Calculated properties

PBE+D3(BJ) run on ordered W0.5Mo0.5Te2 in Pm finished: smallest first-neighbour distance of molybdenum = 2.697 Å, first-shell Mo bond distance (max.) = 2.873 Å